Simulation summary

ωB97X-D3(BJ) run on gaseous TiClBr3⁺, doublet, cation of: tribromochlorotitanium finished: maximum bond angle θ(Br-Ti-Cl) = 116 °